Calculated properties

1. CuSn4 (space group P4/nbm), (101) surface, 4.3 Å film: DFT-r2SCAN near-Fermi-level density of states (DOS, window half-width ≈ 0.2 eV) 0.427 states/eV per atom
2. Co3MnB2 (110) surface (space group Fmm2, No. 42), 7.2 Å film: HSE03 near-Fermi-level density of states (DOS, window half-width ≈ 0.2 eV) 0.138 states/eV per atom, spin polarization near the Fermi level 43.95 %, largest local spin magnetic moment μ_spin 3.831 μB
3. Au2Ni, slab cut parallel to the (001) plane, about 13 Å thick, with Ag for the outermost Au: DFT-r2SCAN near-Fermi-level density of states (DOS, window half-width ≈ 0.2 eV) 0.585 states/eV per atom, spin polarization near the Fermi level -44.84 %, largest local spin magnetic moment μ_spin 0.648 μB
4. AgCu2Al (space group P4mm), (110) surface, 8.7 Å film: DFT-HSE06 near-Fermi-level density of states (DOS, window half-width ≈ 0.2 eV) 0.290 states/eV per atom
5. InSr3O (space group P6_3/mmc, No. 194): DFT-r2SCAN near-Fermi-level density of states (DOS, window half-width ≈ 0.2 eV) 0.745 states/eV per atom
6. ZrTi2Ni9 (space group R-3m), (0001) surface, 12.5 Å film: HSE12s near-Fermi-level density of states (DOS, window half-width ≈ 0.2 eV) 0.200 states/eV per atom
7. ThIrAl (space group P-62m), (10-10) surface, 6.2 Å film: DFT-HSE06 near-Fermi-level density of states (DOS, window half-width ≈ 0.2 eV) 0.447 states/eV per atom
8. VScSb, slab cut parallel to the (001) plane, about 13 Å thick (on the ordered crystal's own axes), with Y for the outermost Sc: AM05 near-Fermi-level density of states (DOS, window half-width ≈ 0.2 eV) 0.859 states/eV per atom, spin polarization near the Fermi level 2.24 %, largest local spin magnetic moment μ_spin 0.436 μB
9. alpha-PdTi: DFT-PBEsol near-Fermi-level density of states (DOS, window half-width ≈ 0.2 eV) 1.164 states/eV per atom, average band velocity magnitude at EF 2.948 10⁵ m/s
10. BiYBa (001) surface (space group I4/mmm, No. 139), 9.1 Å film: DFT-r2SCAN near-Fermi-level density of states (DOS, window half-width ≈ 0.2 eV) 1.535 states/eV per atom
11. InZnAu4Sr, slab cut parallel to the (100) plane, about 7 Å thick, with Cu for the outermost Au: GAM (remark: doubtful) near-Fermi-level density of states (DOS, window half-width ≈ 0.2 eV) 0.356 states/eV per atom
12. Ga3In (space group I4/mmm, No. 139): HISS near-Fermi-level density of states (DOS, window half-width ≈ 0.2 eV) 0.317 states/eV per atom, average band velocity magnitude at EF 17.68 10⁵ m/s